Within r2SCAN, MgMn₂Pd₃ (#67) is found to have a density of 8.32 g/cc, an E_hull (compound itself excluded from the hull) of 25 meV/atom, an energy of cohesion of 3.99 eV/atom and a DOS at EF of 0.20 per eV per atom.

Within r2SCAN, As₂BaCoFe (#119) is found to have a density of 6.43 g/cc, an E_hull (compound itself excluded from the hull) of 48 meV/atom, an energy of cohesion of 4.08 eV/atom and a DOS at EF of 0.39 per eV per atom.